crystal; symmetry; method; remark; result
rhombohedral Mg4ON2 (0001); R3m; r2SCAN+rVV10; may be polar; surface energy 1.58 J/m²
orthorhombic Be2Si2SbAs3; Pmma; HSE06; -; "calculated least direct gap 0.19 eV; calculated band gap with spin-orbit coupling 0.15 eV"